[rev-vdW-DF2] alpha-cristobalite SiO₂ (101) surface carrying 4.9 × 10¹⁴ single silanols/cm², band of the antisymmetric C-H stretch of CH2 bonded to C and Zn (one mode per cell) at the reacting site after the step O-SiMe3* + ZnEt2 → O-ZnEt* + SiMe3Et (earlier: SiMe3(NMe2) binds at O-H and loses NMe2 as HNMe2), 1.6 nm² surface cell (remark: such values missed their lab check in r2SCAN+rVV10; the product may have lower forms): harmonic vibrational frequency = 2957 1/cm